DFT results

Ti-doped 2H-MoS2 (P63/mmc, 12.5% of Mo sites substituted, 2.3×10²¹ cm⁻³), periodically doped bulk layered solid, neutral dopants, cell held at the pristine r2SCAN+rVV10 size and shape, no spin-orbit interaction by r2SCAN on r2SCAN+rVV10 geometries (remark: the same calculation in HSE06 missed its lab check) -> optical mass for E ∥ c in the rigid-band model of the undoped crystal at matched hole density 1.63 mₑ, optical effective mass in the plane normal to c of the pure host with the Fermi level rigidly shifted to give the same hole density 0.929 mₑ
Zn2SnO4 (P4122) with Si on 6.25% of the Zn sites (1.5×10²¹ cm⁻³), periodic array of neutral dopants, site beside 4 O, at the undoped r2SCAN lattice, site symmetry 2, no spin-orbit coupling by LAK on r2SCAN geometries (remark: the same calculation in HSE06 missed its lab check; another form is close in energy, and other methods may prefer it) -> cc component of the optical mass tensor for undoped host bands rigidly filled to the same electron density 0.566 mₑ, basal-plane (⊥ c) electron conductivity mass of the pristine host under equivalent rigid-band n-type doping 0.579 mₑ
ZnO (P63mc) with Mo on 6.25% of the Zn sites (2.6×10²¹ cm⁻³), periodic array of neutral dopants, at the undoped r2SCAN lattice, site symmetry m, no spin-orbit coupling by TASK on r2SCAN geometries (remark: the same calculation in HSE06 missed its lab check; another form is close in energy, and other methods may prefer it; dopant states pin the Fermi level, so the carrier count is an estimate) -> cc component of the optical mass tensor for undoped host bands rigidly filled to the same electron density 0.508 mₑ, basal-plane (⊥ c) electron conductivity mass of the pristine host under equivalent rigid-band n-type doping 0.530 mₑ
R3m phase of InGaZnO4 with hydrogen impurities occupying 1% of the oxygen lattice sites (4.9×10²⁰ per cm³), Ga and Zn in separate layers, periodic neutral dopants, site beside 1 Ga and 3 Zn, undoped r2SCAN lattice, no SOC by r2SCAN meta-GGA (remark: the same calculation in HSE06 missed its lab check) -> cc component of the optical mass tensor for undoped host bands rigidly filled to the same electron density 0.355 mₑ, basal-plane (⊥ c) electron conductivity mass of the pristine host under equivalent rigid-band n-type doping 0.354 mₑ